Computed values

* Mg4SnSiO8 (C2/m): PW91 (remark: doubtful) hole mass (harmonic mean over directions) 3.104 m_e
* InGaAlP3 (P3m1): r²SCAN+rVV10 hole mass (harmonic mean over directions) 0.274 m_e
* Li2TaNbO6 (R-3): LDA (remark: doubtful) hole mass (harmonic mean over directions) 1.608 m_e
* Zn2SSe (P-4m2): GLLB-SC hole mass (harmonic mean over directions) 0.334 m_e